DFT results

CsMnTe2 (space group P-1), substitutional Cd impurity at the Mn site, 1 in 8 by PET-OMat-S (machine-learned potential) => substitutional energy 0.0 eV
CsNiF3 (space group R3m), Sb substituting for Ni (site 1 of 2), 1 in 6 by mBEEF (remark: doubtful: it includes the strain energy of another functional's geometry) => substitutional energy 2.1 eV
Ta4GaTe4Se4 (space group F-43m), substitutional Ge impurity at the Ga site, 1 in 4 by DFT (PBEsol) => substitutional energy 1.0 eV
Ta3Pd (space group Pm-3n), substitutional Au impurity at the Pd site, 1 in 8 by PET-OMat-S (machine-learned potential) => substitutional energy 0.3 eV
Ti5Ir3 (space group P4/mmm), substitutional Mo impurity at the Ti site (site 3 of 3), 1 in 20 by OFR2 (remark: doubtful: it includes the strain energy of another functional's geometry) => substitutional energy 1.1 eV
BaPt4B4 (space group I4/m), substitutional Ga impurity at the B site, 1 in 12 by DFT-LDA (remark: doubtful: it includes the strain energy of another functional's geometry) => substitutional energy 0.3 eV
SrRh2SiGe (space group Cmme), substitutional Al impurity at the Si site, 1 in 6 by PET-OMat-S (machine-learned potential) => substitutional energy 0.3 eV
Ag2HPS4 (space group P1), substitutional Si impurity at the P site, 1 in 4 by DFT (r2SCAN) => substitutional energy -0.5 eV
Ir3InB (space group R-3m), substitutional Mg impurity at the In site, 1 in 7 by hybrid DFT (HSE06) (remark: doubtful: it includes the strain energy of another functional's geometry) => substitutional energy -1.0 eV
Be5Zn5S8Te2 (space group Cm), Au substituting for Zn (site 3 of 5), 1 in 10 by r2SCAN+D4 => substitutional energy 2.3 eV
Sr8Bi4OF2 (space group I4/mmm), substitutional Ge impurity at the Bi site (14-fold site), 1 in 8 by r2SCAN+D3(BJ) => substitutional energy 2.1 eV
perovskite YGaO3 (space group Pnma), substitutional Ge impurity at the O site (4-fold site), 1 in 24 by r2SCAN+D3(BJ) => substitutional energy 10.3 eV
AgCu4Sn (space group F-43m), Sb substituting for Sn, 1 in 4 by vdW-DF-C09 (remark: doubtful: it includes the strain energy of another functional's geometry) => substitutional energy 0.3 eV
RbTlI2 (space group R3m), Cd substituting for Tl, 1 in 7 by optB86b-vdW (remark: doubtful: it includes the strain energy of another functional's geometry) => substitutional energy 1.4 eV
Pt3B (space group P6322), substitutional S impurity at the B site, 1 in 6 by MACE-MPA-0 (machine-learned potential) => substitutional energy 1.4 eV
chalcopyrite CuAlS2, substitutional As impurity at the Cu site, 1 in 10 by DFT (PBEsol) => substitutional energy 2.8 eV
GeP, As substituting for P in a sheet, 1 in 18 by SevenNet-0+D3(BJ) (machine-learned potential) => substitutional energy 0.0 eV
Sc5Pt4Sn (space group P4/mmm), substitutional Hf impurity at the Sc site (site 3 of 3), 1 in 20 by OFR2 (remark: doubtful: it includes the strain energy of another functional's geometry) => substitutional energy 0.7 eV
Pd3In7 (space group Im-3m), substitutional Hf impurity at the In site (7-fold site), 1 in 28 by SevenNet-0 (machine-learned potential) => substitutional energy 0.2 eV
PbCdSn2Te4 (space group P2/m), substitutional Sb impurity at the Pb site, 1 in 4 by DFT (r2SCAN) => substitutional energy 1.1 eV
CuSiO3 (space group Pmma), As substituting for O (2-fold site), 1 in 24 by HSE06+D3(BJ) (remark: not the ground state; doubtful: it includes the strain energy of another functional's geometry) => substitutional energy 6.3 eV
Hg3Zn3SeTe5 (space group Pm), Cu substituting for Hg (site 3 of 3), 1 in 6 by N12 (remark: doubtful: it includes the strain energy of another functional's geometry) => substitutional energy 0.5 eV
SrAg5 (space group F-43m), substitutional Y impurity at the Sr site, 1 in 4 by DFT (PBEsol) => substitutional energy -0.2 eV
SrCuGa2Al (space group I-4m2), substitutional Ni impurity at the Cu site, 1 in 5 by hybrid DFT (HSE06) (remark: doubtful: it includes the strain energy of another functional's geometry) => substitutional energy 0.0 eV